Relaxed structures from a DFT study of interstitial H near the interface of SiO2 on GaN(1-100)

They can include metastable forms and reference structures, such as a clean host or a free molecule. Learned potentials proposed many of the starting structures, and made any amorphous part.

A periodic cell (Ga80H5N80O70Si35, charge +1), relaxed in r2SCAN:
270
Lattice="12.7344 0 0 0 10.3688 0 -0.7418 0.9081 25.2844" pbc="T T T"
N 10.886 4.71 0.412
Ga 10.904 2.746 0.599
N 4.572 4.855 0.631
N 4.579 10.042 0.639
Ga 1.42 2.809 0.694
N 7.706 4.621 0.691
N 1.388 4.755 0.666
Ga 10.924 7.935 0.67
Ga 1.357 8.011 0.692
Ga 7.739 8.026 0.671
Ga 4.536 8.065 0.747
N 10.855 9.894 0.686
Ga 4.618 2.915 0.817
N 1.352 9.97 0.829
Ga 7.749 2.713 0.944
N 7.708 10.001 0.871
Ga 9.328 5.37 1.55
Ga 12.46 5.406 1.491
Ga 12.441 0.25 1.629
Ga 2.987 0.295 1.639
N 2.991 2.237 1.644
N 12.533 2.199 1.558
Ga 6.171 5.449 1.649
Ga 2.972 5.484 1.601
N 9.326 7.319 1.623
N 12.52 7.347 1.618
Ga 9.335 0.219 1.742
N 9.419 2.163 1.733
N 2.929 7.423 1.665
N 6.144 7.398 1.651
Ga 6.129 0.263 1.774
N 6.122 2.2 1.815
Ga 12.514 2.83 3.43
N 2.965 4.806 3.425
N 9.341 4.778 3.416
N 12.498 4.782 3.358
N 12.496 9.964 3.449
Ga 9.371 2.828 3.531
Ga 2.965 2.852 3.497
N 6.147 4.805 3.478
Ga 2.943 8.031 3.501
Ga 6.146 8.003 3.506
Ga 9.337 7.971 3.472
Ga 12.513 7.998 3.458
N 9.337 9.929 3.532
N 2.969 9.992 3.452
Ga 6.152 2.852 3.599
N 6.127 9.954 3.551
Ga 1.35 5.429 4.346
Ga 1.359 0.245 4.378
Ga 4.533 0.249 4.44
Ga 7.745 0.228 4.441
Ga 10.933 0.224 4.426
N 1.362 2.201 4.37
N 4.535 2.204 4.438
N 7.769 2.187 4.44
N 10.962 2.18 4.411
Ga 4.544 5.442 4.4
Ga 7.759 5.424 4.393
Ga 10.934 5.416 4.359
N 1.357 7.382 4.409
N 4.535 7.388 4.413
N 7.744 7.369 4.41
N 10.938 7.364 4.399
Ga 1.361 2.832 6.221
Ga 10.937 2.828 6.247
N 1.359 4.788 6.188
N 4.553 4.793 6.229
N 7.754 4.783 6.226
N 10.93 4.782 6.203
Ga 10.943 8.004 6.25
N 1.369 9.97 6.21
N 10.935 9.957 6.247
Ga 4.548 2.84 6.268
Ga 7.759 2.829 6.272
Ga 1.368 8.015 6.257
Ga 4.541 8.015 6.266
Ga 7.746 8.008 6.258
N 4.54 9.967 6.252
N 7.742 9.96 6.26
N 2.948 2.192 7.14
Ga 2.948 5.429 7.141
N 6.154 2.193 7.157
N 9.348 2.188 7.179
N 12.518 2.187 7.152
Ga 6.158 5.424 7.154
Ga 9.347 5.417 7.159
Ga 12.513 5.422 7.152
N -0.204 7.375 7.202
N 2.95 7.381 7.198
N 6.139 7.374 7.165
N 9.35 7.368 7.156
Ga -0.209 10.6 7.164
Ga 2.947 10.606 7.164
Ga 6.139 10.604 7.161
Ga 9.343 10.601 7.167
Ga -0.227 2.829 8.985
Ga 2.956 2.832 8.969
Ga 6.159 2.835 8.993
Ga 9.337 2.829 9.025
N -0.225 4.786 8.99
N 2.95 4.789 8.968
N 6.164 4.788 8.989
N 9.347 4.778 8.996
Ga 6.136 8.011 9.01
Ga 9.361 8.011 8.993
N -0.208 9.959 8.991
N 2.953 9.964 8.988
N 6.137 9.961 8.979
N 9.342 9.965 8.992
Ga -0.184 8.011 9.062
Ga 2.952 8.019 9.062
N 1.366 2.171 9.86
N 4.56 2.179 9.863
N 7.734 2.205 9.95
N 10.929 2.194 9.939
Ga 1.366 5.449 9.912
Ga 4.553 5.435 9.879
Ga 7.762 5.4 9.939
N 7.757 7.352 9.862
N 10.947 7.361 9.948
Ga 1.376 10.575 9.94
Ga 4.545 10.588 9.912
Ga 7.728 10.618 9.88
Ga 10.94 10.602 9.911
Ga 10.924 5.406 9.953
N 4.545 7.384 9.983
N 1.397 7.393 10.08
Ga 1.375 2.863 11.64
Ga 7.77 8.027 11.65
Ga 4.547 2.839 11.665
N 1.358 4.826 11.719
N 4.558 4.797 11.681
N 10.944 9.947 11.724
N 4.527 9.952 11.73
N 7.716 9.972 11.676
Ga 7.709 2.828 11.815
Ga 10.937 2.842 11.781
N 7.783 4.77 11.797
N 10.903 4.79 11.804
Ga 10.954 7.998 11.774
N 1.383 9.927 11.762
Ga 4.571 8.018 11.853
Ga 1.409 8.008 12.021
N 2.947 2.22 12.524
N -0.167 2.141 12.615
N 9.333 2.141 12.643
N 6.247 7.328 12.616
Ga 9.321 10.576 12.596
N 6.085 2.134 12.719
Ga 2.98 5.407 12.66
Ga 6.144 5.372 12.657
N 9.319 7.415 12.653
Ga -0.207 10.54 12.695
Ga 6.13 10.54 12.67
Ga 2.957 10.608 12.726
Ga -0.217 5.364 12.752
Ga 9.338 5.434 12.813
N -0.246 7.317 12.908
N 3.098 7.363 13.119
H 9.359 2.417 13.628
Si 0.035 2.758 14.246
Si 2.893 2.857 14.168
O 2.883 4.445 14.162
O 5.992 4.402 14.188
O 6.09 9.533 14.196
O 9.167 9.77 14.195
H 2.884 10.269 14.201
Si 5.757 2.829 14.326
O -0.192 4.339 14.258
Si 6.374 7.961 14.262
Si 9.22 8.174 14.262
O -0.23 9.612 14.273
Si 12.151 8.07 14.514
O 9.456 5.032 14.592
O 1.505 2.295 14.789
O 4.274 2.347 14.826
Si 3.635 7.473 14.899
O 7.831 7.595 14.898
O 10.608 7.743 14.949
O 5.213 7.073 14.958
O 11.646 1.929 15.062
O 6.684 2.137 15.421
O 3.685 8.908 15.705
O 0.18 7.379 15.753
O 2.864 6.437 15.869
Si 9.354 4.721 16.166
O 7.904 4.121 16.524
Si 11.367 2.31 16.602
O 10.396 3.568 16.619
Si 7.264 2.689 16.818
O 8.225 1.458 17.17
O 0.035 2.724 17.281
O 9.585 5.899 17.252
Si 3.917 9.159 17.305
O 10.775 1.053 17.424
Si 0.112 7.587 17.37
Si 2.795 6.415 17.497
O 0.427 9.165 17.573
O 2.827 10.3 17.697
O 6.268 2.947 18.05
O 1.252 6.587 17.95
O 3.638 7.71 17.999
O 5.321 9.616 18.009
Si 9.363 1.106 18.215
O 3.424 5.096 18.19
O 11.49 7.299 18.178
Si 1.452 9.987 18.494
Si 10.124 6.56 18.617
Si 0.427 2.498 18.824
O 9.077 10.075 18.893
O 0.808 0.957 19.093
O 1.648 3.444 19.158
O 8.974 7.55 19.167
O 9.412 2.302 19.313
O 4.153 2.795 19.416
Si 3.108 4.013 19.356
Si 5.746 2.561 19.516
Si 5.667 9.848 19.601
O 1.831 9.008 19.704
O 11.964 2.934 19.803
O 6.063 1.024 19.851
O 10.441 5.617 19.926
Si 8.59 8.925 19.892
O 6.974 8.997 20.085
Si 10.571 2.439 20.433
O 4.346 9.54 20.516
O 6.404 3.439 20.721
O 3.119 4.648 20.841
Si 2.946 8.775 20.825
O 3.271 7.22 20.944
O 10.827 0.964 21.01
O 8.159 5.377 21.159
O 5.466 5.837 21.207
Si 9.76 5.121 21.317
O 9.458 9.097 21.284
O 10.078 3.539 21.499
Si 6.689 4.81 21.525
Si 3.874 5.876 21.532
O -0.599 9.106 21.75
Si 10.733 9.95 21.825
O 2.137 9.222 22.157
O 10.356 5.803 22.701
Si 0.653 9.417 22.746
O 0.485 11.109 22.913
O 3.486 5.76 23.115
O 6.68 4.692 23.153
O 2.953 1.184 23.321
Si 1.505 1.797 23.439
O 10.698 10.444 23.372
O 8.332 11.045 23.815
O 5.57 11.153 23.805
O 8.267 6.617 23.94
Si 9.873 6.484 24.1
O 5.624 6.836 24.127
O 1.034 3.05 24.222
Si 6.894 5.863 24.241
O 0.544 8.721 24.173
Si 9.849 1.043 24.319
Si 4.189 1.406 24.382
O 10.219 2.602 24.377
Si 4.035 6.617 24.359
O 10.449 7.94 24.378
H 7.052 8.75 24.445
Si 6.986 1.203 24.522
O 4.178 2.989 24.534
O 3.439 8.088 24.481
O 7.105 2.773 24.652
H 0.675 5.99 24.981
H 0.453 11.103 25.134

A periodic cell (Ga80H5N80O70Si35, charge +1), relaxed in r2SCAN:
270
Lattice="12.7344 0 0 0 10.3688 0 -0.7418 0.9081 25.2844" pbc="T T T"
N 10.89 4.717 0.411
N 1.272 10.013 0.393
Ga 10.891 2.754 0.589
N 4.573 4.851 0.622
Ga 1.418 7.939 0.601
Ga 1.393 2.809 0.67
N 7.711 4.62 0.69
N 1.395 4.759 0.664
Ga 10.927 7.939 0.66
Ga 7.748 8.019 0.684
N 10.85 9.901 0.666
Ga 4.611 2.907 0.786
Ga 4.567 8.053 0.792
N 4.618 10.019 0.791
Ga 7.736 2.712 0.936
N 7.704 9.991 0.89
Ga 9.333 5.371 1.546
Ga 12.469 5.42 1.475
Ga 12.444 0.296 1.578
N 12.512 2.22 1.573
Ga 6.176 5.435 1.65
Ga 2.977 5.474 1.597
N 9.342 7.319 1.628
N 12.558 7.378 1.584
Ga 9.336 0.222 1.734
Ga 3.115 0.343 1.747
N 2.973 2.235 1.662
N 9.405 2.165 1.725
N 2.935 7.428 1.67
N 6.165 7.38 1.677
Ga 6.17 0.274 1.83
N 6.11 2.211 1.823
N 12.502 4.799 3.349
Ga 12.506 2.846 3.431
N 2.969 4.814 3.427
N 9.345 4.782 3.415
Ga 12.53 8.007 3.43
N 12.523 9.977 3.389
Ga 9.368 2.832 3.525
Ga 2.96 2.867 3.513
N 6.15 4.807 3.486
Ga 2.94 8.018 3.509
Ga 6.16 8.002 3.524
Ga 9.347 7.976 3.472
N 9.346 9.935 3.528
N 2.95 9.983 3.477
Ga 6.15 2.859 3.605
N 6.142 9.954 3.596
Ga 1.348 5.435 4.347
Ga 10.947 0.231 4.404
Ga 1.344 0.262 4.386
N 1.355 2.213 4.375
N 4.531 2.204 4.446
N 7.77 2.191 4.442
N 10.96 2.186 4.409
Ga 4.55 5.446 4.405
Ga 7.766 5.426 4.395
Ga 10.938 5.427 4.354
N 1.356 7.388 4.41
N 4.538 7.393 4.418
N 7.759 7.371 4.419
N 10.957 7.377 4.385
Ga 7.765 0.233 4.462
Ga 4.548 0.254 4.47
Ga 1.359 2.841 6.229
Ga 10.937 2.834 6.245
N 1.361 4.795 6.188
N 4.556 4.797 6.233
N 7.758 4.787 6.229
N 10.934 4.789 6.197
Ga 10.953 8.01 6.242
N 1.367 9.976 6.209
N 10.947 9.964 6.228
Ga 4.549 2.845 6.278
Ga 7.763 2.834 6.276
Ga 1.368 8.02 6.259
Ga 4.543 8.016 6.274
Ga 7.755 8.011 6.266
N 4.538 9.968 6.268
N 7.753 9.963 6.274
N 2.947 2.196 7.143
Ga 2.949 5.433 7.144
N 6.157 2.195 7.159
N 9.353 2.192 7.18
N 12.517 2.192 7.154
Ga 6.162 5.427 7.157
Ga 9.353 5.422 7.16
Ga 12.514 5.428 7.153
N -0.202 7.38 7.201
N 2.95 7.385 7.199
N 6.144 7.378 7.166
N 9.362 7.373 7.154
Ga -0.21 10.607 7.167
Ga 2.944 10.612 7.172
Ga 6.147 10.608 7.17
Ga 9.357 10.606 7.168
Ga -0.227 2.834 8.989
Ga 2.957 2.835 8.975
Ga 6.162 2.838 8.998
Ga 9.34 2.832 9.028
N -0.224 4.79 8.988
N 2.951 4.792 8.969
N 6.167 4.791 8.99
N 9.35 4.782 8.995
Ga 6.139 8.013 9.014
Ga 9.368 8.014 8.994
N -0.207 9.963 8.991
N 2.952 9.967 8.99
N 6.14 9.963 8.983
N 9.35 9.969 8.991
Ga -0.182 8.014 9.065
Ga 2.952 8.022 9.066
N 1.366 2.174 9.86
N 4.561 2.181 9.864
N 10.93 2.197 9.941
Ga 4.555 5.437 9.881
Ga 7.766 5.403 9.941
Ga 1.367 5.452 9.914
N 7.762 7.355 9.86
N 10.95 7.364 9.95
Ga 1.375 10.578 9.945
Ga 4.546 10.59 9.916
Ga 7.734 10.621 9.881
Ga 10.943 10.606 9.917
N 7.737 2.208 9.951
Ga 10.927 5.41 9.956
N 4.547 7.387 9.981
N 1.397 7.396 10.079
Ga 1.374 2.865 11.643
Ga 7.772 8.029 11.65
Ga 4.549 2.841 11.669
N 1.358 4.827 11.718
N 4.559 4.798 11.68
N 10.946 9.949 11.727
N 4.528 9.954 11.731
N 7.719 9.974 11.675
Ga 7.71 2.83 11.82
Ga 10.938 2.845 11.785
N 7.784 4.772 11.797
N 10.904 4.792 11.803
Ga 10.956 8 11.778
N 1.383 9.928 11.763
Ga 4.572 8.019 11.854
Ga 1.41 8.009 12.026
N 2.947 2.221 12.522
N -0.167 2.142 12.616
N 9.334 2.143 12.646
N 6.249 7.329 12.612
Ga 9.323 10.579 12.6
N 6.087 2.134 12.721
Ga 2.98 5.408 12.659
Ga 6.144 5.373 12.658
N 9.32 7.417 12.652
Ga -0.206 10.542 12.7
Ga 6.131 10.541 12.672
Ga 2.957 10.61 12.727
Ga -0.217 5.365 12.756
Ga 9.34 5.436 12.814
N -0.245 7.318 12.908
N 3.098 7.362 13.112
H 9.362 2.418 13.63
Si 0.033 2.757 14.25
Si 2.892 2.857 14.168
O 2.882 4.444 14.16
O 5.991 4.402 14.186
O 6.093 9.532 14.193
O 9.162 9.77 14.196
H 2.879 10.272 14.202
Si 5.756 2.83 14.33
O -0.191 4.339 14.258
Si 6.373 7.959 14.261
Si 9.219 8.174 14.263
O -0.226 9.611 14.274
Si 12.152 8.069 14.518
O 9.468 5.034 14.589
O 1.504 2.292 14.786
O 4.272 2.346 14.823
O 5.211 7.068 14.949
Si 3.633 7.472 14.896
O 7.83 7.591 14.895
O 10.607 7.746 14.947
O 11.642 1.927 15.06
O 6.677 2.137 15.428
O 3.687 8.912 15.685
O 0.175 7.371 15.753
O 2.858 6.44 15.862
Si 9.357 4.719 16.163
O 7.901 4.129 16.506
Si 11.368 2.308 16.603
O 10.389 3.559 16.614
Si 7.273 2.694 16.818
O 8.246 1.469 17.15
O 9.593 5.895 17.249
O 0.039 2.733 17.266
Si 3.909 9.171 17.288
O 10.784 1.05 17.429
Si 0.108 7.59 17.371
Si 2.795 6.42 17.495
O 0.411 9.172 17.554
O 2.811 10.306 17.662
O 1.253 6.597 17.949
O 3.64 7.719 17.978
O 5.307 9.637 17.992
O 6.297 2.952 18.063
Si 9.365 1.094 18.209
O 3.429 5.104 18.184
O 11.488 7.299 18.182
Si 1.44 9.998 18.469
Si 10.124 6.554 18.619
Si 0.43 2.511 18.815
O 9.06 10.049 18.851
O 0.808 0.969 19.069
O 1.642 3.47 19.139
O 8.962 7.532 19.166
O 9.403 2.269 19.329
Si 3.111 4.012 19.347
O 4.149 2.787 19.373
Si 5.738 2.559 19.514
Si 5.648 9.851 19.589
O 1.822 9.01 19.67
O 11.947 2.939 19.769
O 6.056 1.022 19.853
O 10.443 5.607 19.925
Si 8.567 8.916 19.869
O 6.952 8.987 20.057
Si 10.583 2.418 20.43
O 4.325 9.543 20.5
O 6.377 3.438 20.731
O 3.16 4.637 20.831
Si 2.929 8.759 20.793
O 3.286 7.206 20.869
O 10.856 0.94 20.995
O 8.165 5.352 21.159
O 5.485 5.855 21.223
Si 9.766 5.1 21.314
O 9.417 9.109 21.264
O 10.086 3.519 21.497
Si 6.689 4.806 21.528
Si 3.883 5.884 21.51
O 12.071 9.016 21.748
Si 10.715 9.927 21.808
O 2.104 9.139 22.13
O 10.352 5.79 22.701
Si 0.617 9.326 22.72
O 0.392 10.952 22.971
O 3.482 5.81 23.095
O 6.69 4.692 23.16
O 10.611 10.43 23.356
O 2.693 0.928 23.776
O 8.253 11.046 23.817
O 8.268 6.626 23.945
O 5.467 11.087 23.873
Si 1.178 1.396 24.088
Si 9.875 6.485 24.09
O 5.629 6.844 24.136
O 0.536 8.514 24.116
Si 6.896 5.868 24.239
Si 9.776 1.046 24.294
O 0.864 2.933 24.315
Si 4.037 6.637 24.35
O 10.139 2.606 24.372
O 10.445 7.941 24.375
Si 6.901 1.181 24.532
Si 4.08 1.331 24.47
O 4.106 2.922 24.532
O 3.457 8.112 24.514
H 7.054 8.747 24.459
O 6.996 2.753 24.655
H 0.686 5.986 24.975
H -0.241 10.61 25.055

A periodic cell (Ga80H5N80O70Si35, charge -1), relaxed in r2SCAN:
270
Lattice="12.7344 0 0 0 10.3688 0 -0.7418 0.9081 25.2844" pbc="T T T"
N 10.885 4.723 0.404
Ga 1.427 8.089 0.546
Ga 1.42 2.715 0.63
Ga 10.904 2.749 0.6
N 1.395 4.7 0.648
N 4.568 4.838 0.626
N 7.705 4.622 0.699
Ga 10.938 7.946 0.656
Ga 7.724 8.034 0.673
Ga 4.485 8.122 0.697
N 10.843 9.902 0.661
N 1.369 10.038 0.742
N 4.61 10.086 0.706
Ga 4.596 2.888 0.824
N 7.702 10.003 0.885
Ga 7.737 2.713 0.968
Ga 12.493 0.269 1.533
Ga 9.333 5.382 1.536
Ga 12.498 5.425 1.452
N 12.501 2.221 1.58
Ga 2.955 5.478 1.57
Ga 6.152 5.462 1.632
N 9.326 7.328 1.625
N 6.122 7.407 1.642
N 12.547 7.368 1.578
Ga 9.342 0.226 1.723
Ga 2.96 0.282 1.67
N 2.997 2.236 1.698
N 9.414 2.171 1.748
N 2.925 7.413 1.655
Ga 6.122 0.278 1.782
N 6.125 2.215 1.85
Ga 12.511 2.841 3.408
N 2.964 4.819 3.431
N 9.341 4.79 3.418
N 12.5 4.8 3.352
Ga 12.524 8.017 3.399
N 12.496 9.98 3.419
Ga 9.374 2.838 3.53
Ga 2.963 2.864 3.497
N 6.145 4.821 3.483
Ga 2.936 8.031 3.469
Ga 6.137 8.015 3.483
Ga 9.339 7.984 3.456
N 9.338 9.942 3.531
N 2.973 9.987 3.498
Ga 6.148 2.868 3.609
N 6.133 9.965 3.575
Ga 1.347 5.443 4.327
Ga 10.942 5.435 4.336
Ga 7.75 0.24 4.432
Ga 10.947 0.236 4.394
Ga 1.347 0.252 4.356
Ga 4.535 0.26 4.441
N 1.354 2.212 4.381
N 10.961 2.195 4.423
Ga 7.758 5.44 4.377
Ga 4.537 5.457 4.386
N 1.35 7.393 4.405
N 4.533 7.4 4.417
N 7.742 7.384 4.409
N 10.946 7.382 4.388
N 4.536 2.216 4.464
N 7.772 2.201 4.457
Ga 1.356 2.845 6.208
Ga 10.936 2.844 6.237
N 1.356 4.803 6.191
N 4.551 4.809 6.237
N 7.752 4.8 6.229
N 10.928 4.8 6.201
Ga 1.363 8.03 6.233
Ga 4.537 8.03 6.25
Ga 7.744 8.023 6.241
Ga 10.946 8.02 6.223
N 1.362 9.985 6.214
N 10.934 9.973 6.241
Ga 7.76 2.845 6.27
Ga 4.545 2.855 6.269
N 4.541 9.981 6.27
N 7.744 9.975 6.268
N 2.943 2.207 7.148
Ga 2.942 5.445 7.129
Ga 6.155 5.441 7.143
Ga 9.347 5.434 7.145
Ga 12.511 5.439 7.139
N 6.155 2.208 7.17
N 9.349 2.205 7.189
N 12.514 2.202 7.16
N -0.207 7.39 7.201
N 2.944 7.397 7.199
N 6.137 7.391 7.166
N 9.352 7.386 7.153
Ga 2.941 10.62 7.152
Ga 6.141 10.62 7.155
Ga 9.347 10.617 7.154
Ga 12.521 10.615 7.151
Ga -0.232 2.846 8.978
Ga 2.95 2.847 8.963
Ga 9.334 2.845 9.019
Ga 6.157 2.852 8.99
N -0.23 4.803 8.991
N 2.945 4.806 8.971
N 6.161 4.805 8.992
N 9.344 4.796 8.997
Ga -0.189 8.027 9.048
Ga 2.946 8.035 9.048
Ga 6.133 8.027 8.999
Ga 9.359 8.027 8.979
N -0.214 9.975 8.993
N 2.947 9.98 8.99
N 6.136 9.977 8.985
N 9.34 9.982 8.993
N 1.361 2.187 9.863
N 4.555 2.195 9.867
N 10.925 2.209 9.944
Ga 7.759 5.417 9.932
Ga 10.92 5.423 9.946
Ga 1.36 5.464 9.905
Ga 4.548 5.45 9.871
N 7.755 7.369 9.86
N 10.943 7.377 9.949
Ga 1.37 10.59 9.933
Ga 4.54 10.603 9.904
Ga 7.727 10.634 9.874
Ga 10.936 10.618 9.905
N 7.732 2.221 9.956
N 4.539 7.4 9.981
N 1.391 7.409 10.08
Ga 1.367 2.878 11.636
Ga 7.764 8.042 11.643
Ga 4.542 2.854 11.661
N 1.351 4.841 11.719
N 4.552 4.812 11.68
N 4.521 9.967 11.728
N 7.712 9.987 11.676
N 10.938 9.962 11.726
Ga 7.704 2.843 11.813
Ga 10.932 2.857 11.777
N 7.778 4.785 11.799
N 10.897 4.805 11.805
Ga 4.564 8.032 11.843
Ga 10.948 8.012 11.769
N 1.376 9.941 11.762
Ga 1.401 8.02 12.011
N 2.941 2.233 12.522
N -0.173 2.155 12.615
N 9.328 2.156 12.647
N 6.241 7.342 12.612
Ga 9.316 10.592 12.593
N 6.079 2.147 12.721
Ga 2.973 5.423 12.654
Ga 6.138 5.384 12.653
N 9.312 7.429 12.653
Ga -0.213 10.553 12.694
Ga 2.951 10.621 12.721
Ga 6.124 10.553 12.665
Ga -0.224 5.376 12.751
Ga 9.334 5.446 12.814
N -0.253 7.33 12.911
N 3.092 7.377 13.114
H 9.357 2.43 13.631
Si 0.024 2.766 14.247
Si 2.885 2.87 14.163
O 5.987 4.413 14.187
O 2.875 4.457 14.156
O 6.083 9.546 14.192
O 9.156 9.784 14.193
H 2.882 10.286 14.198
Si 5.751 2.84 14.328
O -0.201 4.349 14.258
Si 6.363 7.973 14.257
Si 9.21 8.188 14.258
O -0.236 9.624 14.274
Si 12.143 8.082 14.518
O 9.457 5.039 14.594
O 1.497 2.306 14.784
O 4.264 2.363 14.824
Si 3.624 7.483 14.898
O 7.821 7.608 14.894
O 10.597 7.76 14.947
O 5.204 7.082 14.952
O 11.633 1.93 15.053
O 6.669 2.139 15.423
O 3.679 8.916 15.701
O 0.161 7.389 15.761
O 2.845 6.444 15.853
Si 9.35 4.713 16.168
O 7.892 4.122 16.508
Si 11.363 2.296 16.603
O 10.383 3.55 16.612
Si 7.278 2.678 16.815
O 8.276 1.467 17.114
O 0.039 2.718 17.25
O 9.586 5.883 17.257
Si 3.888 9.158 17.311
O 10.786 1.034 17.427
Si 0.093 7.583 17.384
Si 2.776 6.402 17.488
O 0.407 9.156 17.593
O 2.793 10.294 17.68
O 1.232 6.569 17.938
O 3.61 7.701 17.978
O 5.28 9.606 18.033
O 6.313 2.901 18.07
Si 9.361 1.068 18.204
O 3.417 5.081 18.155
O 11.47 7.285 18.186
Si 1.435 9.988 18.512
Si 10.11 6.535 18.638
Si 0.422 2.508 18.808
O 9.012 10.015 18.803
O 0.798 0.97 19.07
O 1.631 3.474 19.117
O 8.944 7.513 19.171
O 9.393 2.225 19.338
O 4.137 2.756 19.313
Si 3.109 3.99 19.33
Si 5.72 2.524 19.516
Si 5.612 9.813 19.64
O 11.923 2.946 19.729
O 1.82 9.018 19.716
O 6.018 0.989 19.872
O 10.433 5.583 19.93
Si 8.554 8.904 19.872
O 6.937 8.964 20.073
Si 10.592 2.379 20.429
O 4.3 9.497 20.557
O 6.352 3.41 20.719
O 3.187 4.596 20.811
O 3.292 7.15 20.81
O 10.915 0.892 20.934
Si 2.897 8.7 20.859
O 8.164 5.291 21.151
O 5.493 5.83 21.201
O 9.418 9.122 21.237
Si 9.768 5.066 21.331
O 10.098 3.483 21.492
Si 6.68 4.769 21.533
Si 3.891 5.851 21.504
O 12.045 8.935 21.769
Si 10.74 9.905 21.808
O 2.047 8.94 22.195
O 10.355 5.773 22.698
Si 0.563 9.163 22.832
O 6.663 4.638 23.15
O 3.482 5.774 23.076
O 0.399 10.76 23.119
O 10.596 10.456 23.312
O 2.837 1.203 23.454
O 8.274 11.047 23.812
O 5.533 11.166 23.822
O 8.252 6.546 23.898
Si 9.857 6.475 24.092
O 5.627 6.787 24.108
Si 6.885 5.811 24.241
O 0.391 8.256 24.163
Si 1.344 1.035 24.261
Si 9.799 1.05 24.298
Si 4.037 6.588 24.35
O 10.337 7.964 24.347
Si 4.116 1.432 24.361
O 0.961 2.64 24.431
O 10.142 2.616 24.372
Si 6.94 1.213 24.532
O 3.482 8.064 24.468
H 7.051 8.716 24.454
O 4.283 3.012 24.562
O 7.126 2.777 24.684
H 2.023 9.987 24.67
H 0.677 5.99 24.981
